Task: estimate the DFT (r2SCAN) result for Nd₂SnZn₅ [Cmcm].
Answer: wavelength of the dip in reflectivity 580 nm and reflectance at the local minimum of the reflection spectrum 48 %

Task: estimate the DFT (r2SCAN) result for Cu₂MgY₆ [Immm].
Answer: average Bader charge of Y 0.95 e, average Bader charge of Mg -1.60 e and average Bader charge of Cu -2.06 e